Formula & Space group & Functional & Remark & Result \\
\hline
Ti2MoCd & P4/mmm & r²SCAN & - & energy release (−ΔE) on reactive uptake of H$_2$ 1.44 eV per molecule; gravimetric H$_2$ uptake in the first step 0.99 % \\
intermetallic Zr$_5$Ir$_3$ & P6$_3$/mcm & r²SCAN & the crystal is unstable & energy release (−ΔE) on reactive uptake of H$_2$ 1.56 eV per molecule \\
intermetallic Ti$_2$MoPb & P4/mmm & r²SCAN & - & energy release (−ΔE) on reactive uptake of H$_2$ 1.43 eV per molecule; gravimetric H$_2$ uptake in the first step 0.44 % \\
intermetallic Sc$_4$TiNi$_5$ & P4/mmm & r²SCAN & the crystal is unstable & energy release (−ΔE) on reactive uptake of H$_2$ 1.97 eV per molecule \\
intermetallic Zr$_6$CoBi$_2$ & P$\bar{6}$2m & r²SCAN & - & energy release (−ΔE) on reactive uptake of H$_2$ 1.62 eV per molecule; gravimetric H$_2$ uptake in the first step 0.46 % \\
intermetallic Y$_4$Mg$_3$Tl & R$\bar{3}$m & r²SCAN & the crystal is unstable & energy release (−ΔE) on reactive uptake of H$_2$ 2.39 eV per molecule \\